Calculated properties

formula	space group	case	method	remark	highest-frequency Γ mode without LO–TO splitting [cm^-1]
BaMg2Si2O7	C2/c, no. 15	+1% uniaxial strain along [100]	r2SCAN	without LO-TO splitting	1041
Ca2RuNbO6	C2/m, no. 12	-	MACE-MPA-0 (machine-learned potential)	without LO-TO splitting	706
Cd2Sn2Se3Te	P4mm	-	PET-OMAD-S (machine-learned potential)	without LO-TO splitting	143
Mo2SnGe	R3m, no. 160	-	PET-OMat-S (machine-learned potential)	without LO-TO splitting	269
Cu3Ag	Pmm2, no. 25	-	PBEsol	without LO-TO splitting	239
Mo4NiGaS8	F-43m, no. 216	-	MACE-MPA-0 (machine-learned potential)	without LO-TO splitting	465
hexagonal La2O2S	P-3m1, no. 164	+4.5% biaxial strain in the (0001) plane	MACE-MPA-0 (machine-learned potential)	without LO-TO splitting	407
RhRu6	R-3m	-	PET-OMAD-S (machine-learned potential)	without LO-TO splitting	231
HgInPTe	R3m, no. 160	-	SOGGA	without LO-TO splitting	294
Ti2Fe2Rh2InAl	P-4m2, no. 115	-	PET-OMat-S (machine-learned potential)	without LO-TO splitting	355
PbSnBeSe3	P21/m, no. 11	-	SevenNet-0 (machine-learned potential)	without LO-TO splitting	492
Lu2Pd3ZnSi4	P-4m2, no. 115	-	PBEsol	without LO-TO splitting	394
Sn4HgSe5	I4/mmm, no. 139	-	PET-OMat-S (machine-learned potential)	without LO-TO splitting	123
XeF2	I4/mmm, no. 139	-	r2SCAN+D3(BJ)	without LO-TO splitting	489
InGa3P2Sb2	Cmm2, no. 35	-	SG4	without LO-TO splitting	314
Sn2Ge3S5	Immm, no. 71	-	PET-OMAD-S (machine-learned potential)	without LO-TO splitting	229
Y3FeAl5	P-62m, no. 189	-	SevenNet-l3i5 (machine-learned potential)	not the ground state; without LO-TO splitting	265
BaMnAl6	P4/mmm, no. 123	-	LDA	without LO-TO splitting	344
CdGaAlSe3Te	P1	-	PET-MAD-S 1.6 (machine-learned potential)	without LO-TO splitting	354
Bi2S2Te	Immm, no. 71	-	PET-OMat-S (machine-learned potential)	without LO-TO splitting	204
RuCu3Al6	P3m1, no. 156	-	SevenNet-0 (machine-learned potential)	without LO-TO splitting	358
Zr10NbW	P-1, no. 2	-	PET-OMat-S (machine-learned potential)	without LO-TO splitting	176
SrPdP2O6	R3, no. 146	-	MACE-MPA-0 (machine-learned potential)	doubtful: it relaxed to a cell whose proportions differ from the given one's by over 8%; without LO-TO splitting	1169
V2CS	P63/mmc, no. 194	-	PET-MAD-S 1.6 (machine-learned potential)	without LO-TO splitting	598
PdNi3GeSi3	R3, no. 146	-	SevenNet-0 (machine-learned potential)	without LO-TO splitting	319
BAl4PSb4	R3m, no. 160	-	MACE-MPA-0 (machine-learned potential)	without LO-TO splitting	455
MgHgCdTe3	P3m1, no. 156	-	PET-OMAD-S (machine-learned potential)	without LO-TO splitting	257
Cu2Ti3O8	C2/m, no. 12	-	SevenNet-l3i5 (machine-learned potential)	without LO-TO splitting	683
TiTaRe3	Fmm2, no. 42	-	MACE-MPA-0 (machine-learned potential)	without LO-TO splitting	256
RhCo3Ag2	Amm2, no. 38	-	PET-OMat-S (machine-learned potential)	without LO-TO splitting	220
WFe2Ni	P4/mmm, no. 123	-	PET-OMat-S (machine-learned potential)	without LO-TO splitting	270
NaLi2WO4	I-42m	-	PET-OMat-S (machine-learned potential)	without LO-TO splitting	755